When the recoil ejection of HfCl4 from the surface of initially bare amorphous HfO2, then modified (O replaced by 2 Cl: 7.5 per nm²) (kick along the outward normal to the group HfCl4 as a whole with ligands that it shared with its neighbours, which has 2 Hf-Cl and 1 Cl-Hf bonds to the surface and whose Hf lies 1.39 Å below the highest atom, 1.19 nm² cell at 0 K, one trajectory after a recoil of 5.693 eV) is calculated with r2SCAN molecular dynamics (remark: a learned potential made the glass), the HfCl4 displacement along the outward normal at t = 602.02 fs is 6.50 Å and the HfCl4 displacement along the outward normal at t = 671.02 fs is 7.02 Å.